{"compound": "orthorhombic NbReS8W2", "space_group": "Pmm2", "method": "DFT-LDA", "calculated widest band gap in the vicinity of the Fermi level [eV]": 0.614, "calculated HOMO-LUMO gap [eV]": 0.614}
{"compound": "rhombohedral BiO14Sb3Sn4", "space_group": "R-3m", "method": "DFT (PBE)", "cell volume per atom [A^3/atom]": 13.8}
{"compound": "CsCl-type iron rhodium", "method": "optB88-vdW", "magnetization M [Bohr magnetons per atom]": 2.11, "experimental value": "saturation moment per atom 1.85 μB (CsCl-type, polycrystal, 52.0 at.% Rh; high-temperature ferromagnetic phase, extrapolated to 0 K, magnetization)"}
{"compound": "trigonal HgSSeZn(11-20) surface", "space_group": "P3m1", "system": "6.1 Å film", "method": "RPBE", "ionization potential [eV]": 5.76}
{"compound": "TiMoSi2", "space_group": "Pmn21", "system": "(100) surface, 7.9 Å film", "method": "DFT (PBEsol)", "work function φ [eV]": 4.37}
{"compound": "trigonal C6GeSi5", "space_group": "P31m", "method": "revPBE", "remark": "doubtful: it includes the strain energy of another functional's geometry", "ΔEf [eV atom⁻¹]": 0.16}
{"compound": "monoclinic O8Sn3V2", "space_group": "C2", "system": "sheet, 3 layers", "method": "rev-vdW-DF2", "hole effective mass (harmonic mean over directions) [m0]": 1.246}
{"compound": "AuCu3Sn4", "space_group": "P-3m1", "system": "(10-10) surface, 10.8 Å film", "method": "DFT (PBEsol)", "work function φ [eV]": 4.39}
{"compound": "C16 RhZr2(101) surface", "system": "4.2 Å film", "method": "PET-MAD-S 1.6 (machine-learned potential)", "surface formation energy [J/m2]": 1.76}
{"compound": "ilmenite cadmium metastannate(0001) surface", "system": "10.0 Å film", "method": "vdW-DF2", "remark": "doubtful: it includes the strain energy of another functional's geometry", "surface formation energy [J/m2]": 0.85}
{"compound": "hexagonal GaInTe2", "space_group": "P-6m2", "method": "HSE06 hybrid DFT", "calculated bandgap [eV]": 0.83}
{"compound": "β-mercury(II) sulfide(110) surface", "space_group": "F-43m", "system": "12.5 Å film", "method": "WC", "conduction band minimum below the vacuum level [eV]": 4.68}
{"compound": "orthorhombic Ag2BaSe4Sn(010) surface", "space_group": "I222", "system": "7.7 Å film", "method": "r²SCAN+rVV10", "calculated smallest direct gap [eV]": 1.794}
{"compound": "cubic PbSn3Te4", "space_group": "Pm-3m", "method": "DFT (PBE)", "ΔEf [eV atom⁻¹]": -0.31}
{"compound": "ilmenite potassium metaantimonate(11-20) surface", "system": "5.5 Å film", "method": "DFT (PBE)", "nearest-neighbor distance averaged over all atoms [Å]": 2.075, "distance between the top and bottom atomic planes of the slab [Å]": 5.352, "smallest interatomic separation [Å]": 1.863}
{"compound": "trigonal Al2B3GaN3P3", "space_group": "P31m", "method": "DFT (PBE)", "hole effective mass (harmonic mean over directions) [m0]": 0.412, "modulus of rigidity (Hill average) [GPa]": 116.3, "VRH Young's modulus [GPa]": 281.2, "highest zone-center phonon frequency of the computed cell [1/cm]": 839.4, "mixing enthalpy with respect to P3m1 AlBNP and P3m1 GaBNP [meV per atom]": -0.340}
{"compound": "CuO2Zn", "system": "(110) film, about 8 Å thick ({110} on the underlying tetragonal axes), with Pb for the outermost Cu", "method": "DFT (PBEsol)", "work function φ [eV]": 4.54}
{"compound": "cubic Cu5Zr", "space_group": "F-43m", "system": "neutral zirconium-site vacancy (V_Zr), 24-atom cell", "method": "DFT (PBE)", "N(E) within ~0.4 eV of EF [states/eV per atom]": 0.458}
{"compound": "Ag2ClBr", "space_group": "R-3m", "system": "(11-20) surface, 7.9 Å film", "method": "PBE+D3(BJ)", "conduction band minimum below the vacuum level [eV]": 4.50}
{"compound": "trigonal Pt3S8Sn", "space_group": "P-3m1", "method": "PBE+D3(BJ)", "remark": "doubtful: the gap is so narrow that the bands may be inverted", "electron effective mass m* [m0]": 0.55}
{"compound": "orthorhombic disilver sulfide(010) surface", "space_group": "Cmcm", "system": "14.8 Å film", "method": "PBE+D3(BJ)", "calculated smallest direct gap [eV]": 1.224, "experimental value": "bulk Ag2S (P21/c): band gap 1.06 eV"}
{"compound": "TaWMo2N4", "space_group": "P2/m", "method": "r2SCAN meta-GGA", "N(E) within ~0.4 eV of EF [states/eV per atom]": 0.418}
{"compound": "hexagonal AlI3O9", "space_group": "P63", "method": "PBEsol+D3(BJ)", "calculated bandgap [eV]": 3.21}
{"compound": "CoO2Pt delafossite", "system": "neutral cobalt-on-platinum antisite defect (Co_Pt), 28-atom cell, from the pure elements", "method": "DFT (PBE)", "remark": "doubtful: it includes the strain energy of another functional's geometry", "ΔEf [eV]": -0.04}
{"compound": "trigonal S3SeSn2", "space_group": "P3m1", "system": "neutral interstitial hydrogen atom (H_i), 24-atom cell, from the pure elements", "method": "PET-OMat-S+D3(BJ) (machine-learned potential)", "ΔEf [eV]": 0.34}
{"compound": "trigonal AlCu2GaO4", "space_group": "P-3m1", "system": "neutral copper-on-gallium antisite defect (Cu_Ga), under -1.2% of biaxial strain in the (0001) plane, 32-atom cell", "method": "DFT (PBEsol)", "remark": "doubtful: the moment doesn't fit the electron count, so bands are partly filled on this k-mesh", "M_tot per cell [μ_B]": 1.64, "maximum spin magnetic moment on a single atom [μ_B]": 0.697}
{"compound": "tetragonal AlN2Sc", "space_group": "P-4m2", "method": "r²SCANh", "remark": "doubtful: it includes the strain energy of another functional's geometry", "mixing enthalpy with respect to F-43m AlN and F-43m ScN [meV per atom]": 115.8}
{"compound": "rhombohedral MgNi4S6", "space_group": "R-3", "method": "DFT (PBEsol)", "calculated bandgap [eV]": 0.00}
{"compound": "monoclinic As3Ca12N4P", "space_group": "Pm", "method": "DFT (PBEsol)", "mean nearest-neighbour (NN) distance of arsenic for a coordination number of 12 [Å]": 3.338, "mean nearest-neighbour (NN) distance of phosphorus for a coordination number of 12 [Å]": 3.325}
{"compound": "orthorhombic Al3AsSb2", "space_group": "Imm2", "method": "PET-OMat-S (machine-learned potential)", "ΔEf [eV atom⁻¹]": -0.24}
{"compound": "MoSSe", "system": "sheet", "method": "HSE06@PBE", "calculated bandgap [eV]": 1.97}
{"compound": "CuAu-ordered AlAs2Ga", "space_group": "P-4m2", "system": "tin substitutional on gallium (Sn_Ga), 1 in 8", "method": "DFT (PBEsol)", "substitution energy [eV]": 1.37}